[r2SCAN+rVV10] amorphous SiO₂ surface with OH at an areal density of 4.1 nm⁻², C atom (in a molecule with no bond to the surface; bonded to 3 H and C) of intact adsorbed BuSH, adsorbed at a surface density of 0.69 × 10¹⁴ per cm² (remark: one small patch, and a learned potential made the glass; the surface is metastable, as it has a lower form): bond length d(C-H) = 1.09 Å, d_C-C = 1.52 Å, height z (z = 0 at the top heavy atom of the adsorbate-free surface) = -1.6 Å